compound  symmetry  theory  result
ErMg  Pm-3m  r2SCAN  unscreened free-carrier plasma energy ħω_p 4.41 eV; lowest plasmon frequency 11.97 eV; plasmonic FOM (−Re ε/Im ε) at 633 nm 0.20; solar absorptance of an opaque sample 43 %; VLT (10 nm film) 29 %; average imaginary part of the interband relative permittivity (800–2500 nm) 19
LaBiIn2Se4 (lanthanum bismuth indium selenide)  P2/m, #10  HSE06  calculated minimum direct band gap 0.75 eV; bandgap calculated with spin–orbit coupling (SOC) 0.00 eV
Li-Pd-Al compound LiPdAl2  Fm-3m, #225  r2SCAN  ε1 at 633 nm -0.86; Im(ε) at 633 nm 2.5
Hf-Pd-Sn compound Hf6PdSn2  P-62m, #189  r2SCAN  stiffness coefficient c11 213 GPa; stiffness coefficient c12 86.2 GPa; stiffness coefficient c13 105 GPa; stiffness coefficient c33 158 GPa; stiffness coefficient c44 86.5 GPa
LiTlCaO3 (lithium thallium calcium oxide)  P21/m, #11  r2SCAN  energy separation between the two highest valence bands 0.11 eV
Y-Mg-Ag compound Y3Mg3Ag2  P-62m, #189  r2SCAN  yttrium 4d density of states at the Fermi energy per eV per yttrium atom 1.45; silver 4d density of states at the Fermi energy per eV per silver atom 0.052
Zn-Ga compound ZnGa8  I4/mmm, #139  r2SCAN  plasma energy ħω_p 10.45 eV; root-mean-square Fermi velocity 14.8 ×10⁵ m/s; ρ0 × λ 7.07 ×10⁻¹⁶ Ω m²; lowest plasma frequency ωp 10.44 eV; largest principal plasma frequency 10.45 eV; resistivity–mean free path product along the best axis 7.06 ×10⁻¹⁶ Ω m²
C15 ZrV2  Fd-3m  r2SCAN  electric field gradient Vzz at Zr 0.77 ×10²¹ V/m²; EFG asymmetry parameter η at the Zr site 0.00; magnitude of the Zr quadrupole coupling constant 3.26 MHz; highest ν_NQR(Zr) 0.978 MHz; electric field gradient Vzz at V 1.32 ×10²¹ V/m²; EFG asymmetry parameter η at the V site 0.21
RbNa2PuF6 (rubidium sodium plutonium fluoride)  R3, #146  r2SCAN  mean atomic volume 16.6 Å3/atom
Ba2ZnBiSb (barium zinc bismuth antimonide)  P21/m, #11  r2SCAN+rVV10  occupation n_5p per Ba atom 6.0; occupied Ba 5p band centre relative to the VBM -13.71 eV; occupation n_3d per Zn atom 10; occupied Zn 3d band centre relative to the VBM -7.45 eV; occupation n_6s per Bi atom 1.9; occupied Bi 6s band centre relative to the VBM -10.61 eV
Y4C2O  Imma  r2SCAN  reflectivity (450 nm) 28 %; reflectivity (550 nm) 30 %; reflectivity (633 nm) 33 %; reflectivity (650 nm) 35 %
Fr3KPo2  P-4m2, #115  r2SCAN shifted to the HSE06 gap with spin–orbit coupling  calculated onset energy in excess of the band gap Eg 0.38 eV; direct optical absorption onset E_onset at 10 μm⁻¹ 2.65 eV; direct optical absorption coefficient α at λ = 589 nm 5.7 per μm; photovoltaic efficiency limit of a 0.5 μm film from direct optical transitions 21.7 %
C13H12F3IN2  P-1, #2  r2SCAN+rVV10 shifted to the HSE06 gap  static index of refraction (electronic only) 1.78; optical dielectric constant 3.18; optical constant n at 589 nm 1.83; optical anisotropy Δn in the long-wavelength limit 0.386; birefringence (λ = 589 nm) 0.441; Abbe number Vd 22
FeVCl6 (iron vanadium chloride)  C2/c, #15  HSE06  magnitude of the largest Fe magnetic moment within atomic spheres 4.09 Bohr magnetons; magnitude of the largest V magnetic moment within atomic spheres 1.74 Bohr magnetons; magnitude of the largest Cl magnetic moment within atomic spheres 0.11 Bohr magnetons
ScRhIn  Cmcm  r2SCAN  minimum scandium–rhodium bond distance d_min 2.71 Å; minimum rhodium–indium bond distance d_min 2.75 Å
Zr-Ag-Zn compound Zr2AgZn  P4mm, #99  r2SCAN  zirconium 4d density of states at the Fermi energy per eV per zirconium atom 0.62; silver 4d density of states at the Fermi energy per eV per silver atom 0.036; zinc 3d density of states at the Fermi energy per eV per zinc atom 0.008